Calculated properties

## interstitial hydrogen in amorphous indium gallium oxide (In:Ga = 2:1), 180-atom sample no. 3
HISS + transition-state theory with r2SCAN prefactors results
remark: a learned potential made the glass; the activation energy is too high, to judge by measurements
log₁₀ D_q (cm² s⁻¹), q = +1, at 100 °C: -21.8
log₁₀ D_q (cm² s⁻¹), q = +1, at 200 °C: -17.4
log₁₀ D_q (cm² s⁻¹), q = +1, at 300 °C: -14.5
log₁₀ D_q (cm² s⁻¹), q = +1, at 400 °C: -12.5

## amorphous InGaZnO₄ with an O vacancy, quenched at a rate of 270 K/ps, 168-atom sample no. 3
r2SCAN + transition-state theory results
remark: a learned potential made the glass; not checked against measurements; corrected for the glass's own relaxation
lg(D / cm² s⁻¹) at 100 °C, Fermi level at E_C, with trapping at charge 0: -20.4
lg(D / cm² s⁻¹) at 200 °C, Fermi level at E_C, with trapping at charge 0: -16.5
lg(D / cm² s⁻¹) at 300 °C, Fermi level at E_C, with trapping at charge 0: -13.9
lg(D / cm² s⁻¹) at 400 °C, Fermi level at E_C, with trapping at charge 0: -12.2

## H interstitial in 2:3:1 (In:Ga:Zn) amorphous In-Ga-Zn oxide, 174-atom sample no. 7
HISS + transition-state theory with r2SCAN prefactors results
remark: a learned potential made the glass; the activation energy is too high, to judge by measurements
log₁₀ D_q (cm² s⁻¹), q = +1, at 100 °C: -21.1
log₁₀ D_q (cm² s⁻¹), q = +1, at 200 °C: -17.0
log₁₀ D_q (cm² s⁻¹), q = +1, at 300 °C: -14.3
log₁₀ D_q (cm² s⁻¹), q = +1, at 400 °C: -12.5

## an O vacancy in amorphous In-Ga-Zn oxide (In:Ga:Zn = 5:1:6), 162-atom sample no. 7
HISS + transition-state theory with r2SCAN prefactors results
remark: a learned potential made the glass; not checked against measurements; the highest saddle's energy is only estimated; corrected for the glass's own relaxation
log₁₀ D_q (cm² s⁻¹), q = +2, at 100 °C: -20.7
log₁₀ D_q (cm² s⁻¹), q = +2, at 200 °C: -16.8
log₁₀ D_q (cm² s⁻¹), q = +2, at 300 °C: -14.3
log₁₀ D_q (cm² s⁻¹), q = +2, at 400 °C: -12.4

## O-vacancy defect in a-In-Ga-Zn-O of metal composition In:Ga:Zn = 10:1:1 (atomic), 177-atom sample no. 5
r2SCAN + transition-state theory results
remark: a learned potential made the glass; not checked against measurements
log₁₀ D_q (cm² s⁻¹), q = +2, at 100 °C: -19.6
log₁₀ D_q (cm² s⁻¹), q = +2, at 200 °C: -16.1
log₁₀ D_q (cm² s⁻¹), q = +2, at 300 °C: -13.8
log₁₀ D_q (cm² s⁻¹), q = +2, at 400 °C: -12.2

## oxygen vacancy in amorphous indium–gallium oxide (In:Ga atomic ratio 1:1), 180-atom sample no. 2
DD-PBE0 + transition-state theory with r2SCAN prefactors results
remark: a learned potential made the glass; not checked against measurements; corrected for the glass's own relaxation
log₁₀ D_q (cm² s⁻¹), q = +2, at 100 °C: -17.8
log₁₀ D_q (cm² s⁻¹), q = +2, at 200 °C: -14.4
log₁₀ D_q (cm² s⁻¹), q = +2, at 300 °C: -12.1
log₁₀ D_q (cm² s⁻¹), q = +2, at 400 °C: -10.6

## oxygen vacancy in amorphous gallium–zinc oxide (Ga:Zn atomic ratio 5:1), 174-atom sample no. 8
HISS + transition-state theory with r2SCAN prefactors results
remark: a learned potential made the glass; not checked against measurements
log₁₀ D_q (cm² s⁻¹), q = +2, at 100 °C: -26.8
log₁₀ D_q (cm² s⁻¹), q = +2, at 200 °C: -21.4
log₁₀ D_q (cm² s⁻¹), q = +2, at 300 °C: -17.9
log₁₀ D_q (cm² s⁻¹), q = +2, at 400 °C: -15.5

## interstitial hydrogen in amorphous indium tungsten oxide (In:W = 14:1), 156-atom sample no. 1
DD-PBE0 + transition-state theory with r2SCAN prefactors results
remark: a learned potential made the glass; the activation energy is too high, to judge by measurements
log₁₀ D_q (cm² s⁻¹), q = +1, at 100 °C: -19.1
log₁₀ D_q (cm² s⁻¹), q = +1, at 200 °C: -15.4
log₁₀ D_q (cm² s⁻¹), q = +1, at 300 °C: -13.1
log₁₀ D_q (cm² s⁻¹), q = +1, at 400 °C: -11.5

## H interstitial in 1:3:6 (In:Ga:Zn) amorphous In-Ga-Zn oxide, 154-atom sample no. 3
DD-PBE0 + transition-state theory with r2SCAN prefactors results
remark: a learned potential made the glass; the activation energy is too high, to judge by measurements
lg(D / cm² s⁻¹) at 400 °C, Fermi level at E_C, with trapping at charge -1: -10.8

## O-vacancy defect in a-In-Ga-Zn-O of metal composition In:Ga:Zn = 1:3:2 (atomic), 168-atom sample no. 2
HSE06 (relaxed in HSE06) + transition-state theory with r2SCAN prefactors results
remark: a learned potential made the glass; not checked against measurements
lg(D / cm² s⁻¹) at 100 °C, Fermi level at E_C, with trapping at charge 0: -27.4
lg(D / cm² s⁻¹) at 200 °C, Fermi level at E_C, with trapping at charge 0: -21.8
lg(D / cm² s⁻¹) at 300 °C, Fermi level at E_C, with trapping at charge 0: -18.2
lg(D / cm² s⁻¹) at 400 °C, Fermi level at E_C, with trapping at charge 0: -15.6

## oxygen vacancy in amorphous indium–gallium oxide (In:Ga atomic ratio 3:1), 180-atom sample no. 6
HISS + transition-state theory with r2SCAN prefactors results
remark: a learned potential made the glass; not checked against measurements; corrected for the glass's own relaxation
lg(D / cm² s⁻¹) at 300 °C, Fermi level at E_C, with trapping at charge 0: -12.7

## H interstitial in 3:1:2 (In:Sn:Zn) amorphous In-Sn-Zn oxide, 145-atom sample no. 4
HISS + transition-state theory with r2SCAN prefactors results
remark: a learned potential made the glass; the activation energy is too high, to judge by measurements
log₁₀ D_q (cm² s⁻¹), q = +1, at 100 °C: -16.6
log₁₀ D_q (cm² s⁻¹), q = +1, at 200 °C: -13.5
log₁₀ D_q (cm² s⁻¹), q = +1, at 300 °C: -11.5
log₁₀ D_q (cm² s⁻¹), q = +1, at 400 °C: -10.1

## interstitial H in amorphous In-Ga oxide (In:Ga = 1:5), 180-atom sample no. 2
HISS + transition-state theory with r2SCAN prefactors results
remark: a learned potential made the glass; the activation energy is too high, to judge by measurements
lg(D / cm² s⁻¹) at 100 °C, Fermi level at E_C, with trapping at charge -1: -23.8
lg(D / cm² s⁻¹) at 200 °C, Fermi level at E_C, with trapping at charge -1: -19.3
lg(D / cm² s⁻¹) at 300 °C, Fermi level at E_C, with trapping at charge -1: -16.3
lg(D / cm² s⁻¹) at 400 °C, Fermi level at E_C, with trapping at charge -1: -14.2

## interstitial H in amorphous In-Zn oxide (In:Zn = 1:1), 162-atom sample no. 1
r2SCAN + transition-state theory results
remark: a learned potential made the glass; the activation energy is too high, to judge by measurements
log₁₀ D_q (cm² s⁻¹), q = +1, at 100 °C: -16.3
log₁₀ D_q (cm² s⁻¹), q = +1, at 200 °C: -13.2
log₁₀ D_q (cm² s⁻¹), q = +1, at 300 °C: -11.2
log₁₀ D_q (cm² s⁻¹), q = +1, at 400 °C: -9.8

## interstitial H in amorphous In-Ga-Zn oxide (In:Ga:Zn = 2:2:1), 168-atom sample no. 2
r2SCAN + transition-state theory results
remark: a learned potential made the glass; the activation energy is too high, to judge by measurements
log₁₀ D_q (cm² s⁻¹), q = +1, at 100 °C: -18.3
log₁₀ D_q (cm² s⁻¹), q = +1, at 200 °C: -14.7
log₁₀ D_q (cm² s⁻¹), q = +1, at 300 °C: -12.4
log₁₀ D_q (cm² s⁻¹), q = +1, at 400 °C: -10.7

## O-vacancy defect in a-In-Ga-Zn-O of metal composition In:Ga:Zn = 1:1:4 (atomic), 156-atom sample no. 3
HSE06 (relaxed in HSE06) + transition-state theory with r2SCAN prefactors results
remark: a learned potential made the glass; not checked against measurements; the highest saddle's energy is only estimated
lg(D / cm² s⁻¹) at 100 °C, Fermi level at E_C, with trapping at charge 0: -21.3
lg(D / cm² s⁻¹) at 200 °C, Fermi level at E_C, with trapping at charge 0: -16.9
lg(D / cm² s⁻¹) at 300 °C, Fermi level at E_C, with trapping at charge 0: -14.1
lg(D / cm² s⁻¹) at 400 °C, Fermi level at E_C, with trapping at charge 0: -12.2